Simulation summary

formula; space group; functional; result
monoclinic KBrCl; C2/m, monoclinic; r2SCAN+rVV10; "11 component of the elastic stiffness tensor in Voigt notation 43.6 GPa; 12 component of the elastic stiffness tensor in Voigt notation 4.0 GPa; 13 component of the elastic stiffness tensor in Voigt notation 4.1 GPa; 22 component of the elastic stiffness tensor in Voigt notation 26.3 GPa; 23 component of the elastic stiffness tensor in Voigt notation 13.7 GPa; 33 component of the elastic stiffness tensor in Voigt notation 23.3 GPa"
rhombohedral NpU3Rb3S8; R-3m, rhombohedral; r2SCAN+rVV10; "average Bader volume of Rb 28.5 Å³; average Bader volume of U 21.1 Å³; average Bader volume of Np 20.9 Å³; average Bader volume of S 33.0 Å³"